Simulation summary

r2SCAN+D3(BJ) predicts that GaN in P63/mmc (remark: doubtful: it includes the strain energy of another functional's geometry) has a total energy per atom referenced to the wurtzite (B4) structure of 528.2 meV per atom.